{"compound": "α-quartz silica", "space_group": "P3221", "system": "Va_O, defect charge of +2", "method": "DFT-r2SCAN", "remark": "such values missed their lab check", "initial-state O 1s binding-energy shift from the perfect crystal (one atom 4.1 Å from the defect's centre) [eV]": 1.69, "initial-state O 1s binding-energy shift from the perfect crystal (one atom 4.4 Å from the defect's centre) [eV]": 2.64}
{"compound": "m-hafnium oxide", "system": "Y_Hf, defect charge of -1", "method": "DFT-r2SCAN", "remark": "such values missed their lab check", "initial-state O 1s binding-energy shift from the perfect crystal (one atom 2.2 Å from the defect's centre, the 3rd highest in value of 3 sorts there) [eV]": -0.62, "initial-state O 1s binding-energy shift from the perfect crystal (one atom 2.2 Å from the defect's centre, the 2nd highest in value of 3 sorts there) [eV]": -0.52, "initial-state O 1s binding-energy shift from the perfect crystal (one atom 2.2 Å from the defect's centre, the highest in value of 3 sorts there) [eV]": -0.43, "initial-state O 1s binding-energy shift from the perfect crystal (mean over 3 atoms 2.3 Å from the defect's centre, the lower in value of 2 sorts there) [eV]": -0.46, "initial-state O 1s binding-energy shift from the perfect crystal (one atom 2.3 Å from the defect's centre, the higher in value of 2 sorts there) [eV]": -0.34, "initial-state O 1s binding-energy shift from the perfect crystal (one atom 3.6 Å from the defect's centre) [eV]": -0.21}